First-principles data

evGW0@r2SCAN run on Ag₂InF₅ [Cmcm, No. 63], -0.5% biaxial strain in the (010) plane finished: calculated energy band gap = 4.19 eV